MgO (Fm-3m, cubic), Na_Mg-V_O pair, charge 0, spin 1/2, about C4v symmetry, nucleus: Mg with 5 O at 2.02 to 2.10 Å, 3.13 Å from the atom with the most spin, mean of 4 alike / hybrid DFT (HSE06) (remark: the isotropic part lacks core polarization) / ²⁵Mg HFC principal component Aii (smallest in magnitude): -10.7 MHz / ²⁵Mg HFC principal component Aii (middle in magnitude): -10.7 MHz / largest-magnitude principal value of the ²⁵Mg hyperfine tensor: -15.0 MHz
clean NiAl(110), ordered monolayer of the phosphonic acid C6H2F5O3P (R-PO(OH)2 → RPO3H* + ½ H2, R = pentafluorophenyl) / BEEF-vdW on rev-vdW-DF2 geometries (remark: not checked against measurements; a small difference, which magnifies errors) / incremental reaction energy per added molecule (2.89 → 3.46 nm⁻², negative if exothermic): -1.6 eV / incremental reaction energy per added molecule (3.46 → 4.33 nm⁻², negative if exothermic): -0.9 eV